Calculated properties

- 2H-PbI2 [P-3m1], (01-13) surface: r2SCAN+rVV10 γ_surf 0.18 J m⁻²
- Sr2ZnMoO6 [I4/m], (110) surface: r2SCAN γ_surf 1.06 J m⁻²
- chalcopyrite MgSiAs2, (116) surface: r2SCAN+rVV10 γ_surf 0.97 J m⁻²
- CuAsS [No. 60], (011) surface: r2SCAN γ_surf 0.45 J m⁻²
- TiW7 [P4/mmm], (100) surface: r2SCAN γ_surf 3.38 J m⁻²
- ZnCuFe [No. 129], (110) surface: r2SCAN γ_surf 1.62 J m⁻²
- CdAg6F12 [No. 148], (0001) surface: r2SCAN γ_surf 0.28 J m⁻²
- β-NaFeO2-type SnMgN2, (110) surface: r2SCAN γ_surf 1.77 J m⁻²
- ZnSc2 [No. 63], (021) surface: r2SCAN γ_surf 1.52 J m⁻²
- C6O2F4 [No. 14], (11-2) surface: r2SCAN+rVV10 γ_surf 0.19 J m⁻²
- Al3FeSc4 [No. 229], (100) surface: r2SCAN γ_surf 1.65 J m⁻²
- CuPt7 [No. 225], (110) surface: r2SCAN γ_surf 1.98 J m⁻²
- Ga4Co2Er3 [No. 174], (12-30) surface: r2SCAN γ_surf 1.51 J m⁻²
- cubic TiS2 [No. 227], (110) surface: r2SCAN γ_surf 0.58 J m⁻²
- AgAlTe2 [I-42d], (110) surface: r2SCAN γ_surf 0.32 J m⁻²
- CdFe2 [No. 227], (311) surface: r2SCAN γ_surf 1.46 J m⁻²
- TlO2H [No. 31], (001) surface: r2SCAN (remark: may be polar) γ_surf 0.71 J m⁻²
- RbMgI3 [P63/mmc], (30-31) surface: r2SCAN+rVV10 γ_surf 0.17 J m⁻²
- Al2ZnSe2S2 [No. 5], (110) surface: r2SCAN+rVV10 (remark: may be polar) γ_surf 0.70 J m⁻²
- Ag2Nb [No. 191], (11-20) surface: r2SCAN γ_surf 1.72 J m⁻²
- Al3Mn2Si2 [No. 8], (20-3) surface: r2SCAN γ_surf 1.40 J m⁻²
- Y3ZnIn2 [P4/mmm], (001) surface: r2SCAN γ_surf 1.26 J m⁻²
- wolframite-type MoMnO4, (110) surface: r2SCAN+U γ_surf 0.67 J m⁻²
- Mg2CaSb2 [No. 164], (10-11) surface: r2SCAN γ_surf 0.46 J m⁻²